Within LAK on r²SCAN geometries, an In atom (bonded to 6 O; to 5 O without the defect; 3.96 Å from the defect) at an O vacancy holding one H (charge +1; as H on metal; the missing O was bonded to 2 In and 2 Zn; nearest metals Zn at 2.2 Å, Zn at 2.3 Å, In at 2.3 Å, In at 2.6 Å and In at 3.0 Å) in a-InZnO (In:Zn = 2:1) (remark: such values missed their lab check, which had only other elements; a learned potential made the glass) is found to have a ¹¹⁵In NMR quadrupolar coupling parameter C_Q of 206 MHz.
An In atom (bonded to 5 O; 3.99 Å from the defect) at interstitial H (charge +1; as a hydroxyl; nearest metals In at 2.4 Å, In at 2.7 Å, In at 2.7 Å, In at 2.8 Å and In at 2.8 Å) in amorphous In2O3 was studied in r²SCAN (remark: such values missed their lab check, which had only other elements; a learned potential made the glass), where its ¹¹⁵In NMR quadrupolar coupling parameter C_Q equals -157 MHz and its asymmetry parameter η of the electric field gradient tensor equals 0.59.
Within LAK on r²SCAN geometries, an In atom (bonded to 5 O and 1 H; to 6 O without the defect; 2.17 Å from the defect) at an O vacancy holding two H (charge +2; as one H on metal and a hydroxyl; the missing O was bonded to 3 In and 1 Ga; nearest metals Ga at 2.0 Å, In at 2.1 Å, In at 2.2 Å, In at 2.4 Å and In at 3.6 Å) in a-InGaO (In:Ga = 3:1) (remark: such values missed their lab check, which had only other elements; a learned potential made the glass) is found to have a ¹¹⁵In NMR quadrupolar coupling parameter C_Q of 213 MHz.
Within LAK on r²SCAN geometries, an In atom (bonded to 5 O; 3.27 Å from the defect) at an O vacancy holding two H (charge 0; as two H on metals; the missing O was bonded to 1 In and 2 Ga; nearest metals Ga at 2.0 Å, Ga at 2.1 Å, In at 2.4 Å, In at 2.9 Å and Ga at 3.6 Å) in a-InGaO (In:Ga = 2:1) (remark: such values missed their lab check, which had only other elements; a learned potential made the glass) is found to have a ¹¹⁵In NMR quadrupolar coupling parameter C_Q of 203 MHz.